Computed values

Compound; Space group; Case; Method; Remark; Energy of cleavage [J/m2]
VSnS4; P2/m; two-dimensional structure, 3-layer slab; PBE+D3(BJ); -; 0.44
GaTe; R3m; sheet, 4 layers; LDA; doubtful: it includes the strain energy of another functional's geometry; 0.19
Re3S4Cl; P-1; sheet, 1 layer; PBE+D3(BJ); -; 0.39
NbSnS4; P2/m; two-dimensional structure, 3-layer slab; PBE+D3(BJ); -; 0.43
Mo2SeTe3; Pm; sheet, 2 layers; PBE+D3(BJ); -; 0.57
HfSnS3Se; Cm; two-dimensional structure, 2-layer slab; PBE+D3(BJ); -; 0.36
Pt3S2Se4; C2/m; two-dimensional structure, 1L nanosheet; PBE+D3(BJ); -; 0.60
Bi5SbTe9; Cm; two-dimensional structure, 2-layer slab; r2SCAN+D3(BJ); -; 0.31
MoSSe; Cm; two-dimensional structure, 5-layer slab; MACE-MPA-0+D3(BJ) (machine-learned potential); -; 0.56
W2MoS5Se; Cm; two-dimensional structure, 1L nanosheet; PBE+D3(BJ); -; 0.55
HfSTe; P3m1; two-dimensional structure, 4-layer slab; rev-vdW-DF2; -; 0.40
Sn2PtSSe5; Cm; two-dimensional structure, 1L nanosheet; r2SCAN+D3(BJ); -; 0.30